First-principles data

compound, space group, system, functional, theoretical band gap [eV]
Mg5Pd4In4, I4/m, "(110) surface, 8.6 Å film", DFT-HSE06, 0.0
Sc2MnRh3, Cmmm, "(010) surface, 19.7 Å film", HSEsol, 0.0
sodium gallate (NaGaO2), -, "thin (010)-oriented layer, roughly 7 angstroms thick", DFT-HSE06, 4.0
Nb2Au, -, "thin (100)-oriented layer, roughly 8 angstroms thick", DFT-HSE06, 0.0
ZrCrGe, P-62m, "(10-10) surface, 17.5 Å film", DFT-PBEsol, 0.0
Ir3CuZn4, I4/mmm, "(100) surface, 6.3 Å film", SG4, 0.0
ScAg8Zn2, -, "thin (110)-oriented layer, thickness: approx. 8 Å, indexing: ordered cell, substitution: Au for outermost Ag", rev-vdW-DF2, 0.0
Au5Ag2Al, Pbam, -, DFT-HSE06, 0.0
MgZn2P2, "P-3m1, trigonal", -, TASK, 1.7
SrAg4Ge2(100), "Cmmm, orthorhombic", thickness t = 8.8 Å, HISS, 0.0
TiRu6Al5, "Cmmm, orthorhombic", -, DFT-HSE06, 0.0
orthorhombic lanthanum yttrium oxide(100), "Pnma, orthorhombic", thickness t = 12.1 Å, DFT-HSE06, 4.4